1. orthorhombic NdNiC2 (neodymium nickel carbide) (Amm2): r2SCAN interband part of Im ε(ω) at a photon energy of 0.5 eV 2.2, interband part of Im ε(ω) at a photon energy of 0.75 eV 3.1, interband part of Im ε(ω) at a photon energy of 1 eV 5.1, interband part of Im ε(ω) at a photon energy of 1.25 eV 7.9, interband part of Im ε(ω) at a photon energy of 1.5 eV 15, interband part of Im ε(ω) at a photon energy of 2 eV 12
2. cubic Mg-Ni-In compound Mg3Ni2In (Fd-3m): r2SCAN interband part of Im ε(ω) at a photon energy of 0.5 eV 64, interband part of Im ε(ω) at a photon energy of 0.75 eV 27, interband part of Im ε(ω) at a photon energy of 1 eV 28, interband part of Im ε(ω) at a photon energy of 1.25 eV 31, interband part of Im ε(ω) at a photon energy of 1.5 eV 38, interband part of Im ε(ω) at a photon energy of 2 eV 24
3. monoclinic La2NiGeN (P21/m): r2SCAN interband part of Im ε(ω) at a photon energy of 3 eV 9.1, interband part of Im ε(ω) at a photon energy of 5 eV 8.3
4. Mn2Rh6B (Fm-3m): r2SCAN interband part of Im ε(ω) at a photon energy of 3 eV 17, interband part of Im ε(ω) at a photon energy of 5 eV 5.4